DFT results

a learned potential (on structures that it relaxed and DFT didn't) gives TiV2Si6 (C222) (ion: Si, by: vacancy, directions: 1) a migration barrier for Si by vacancies along the easiest path, by a learned potential of 0.51 eV.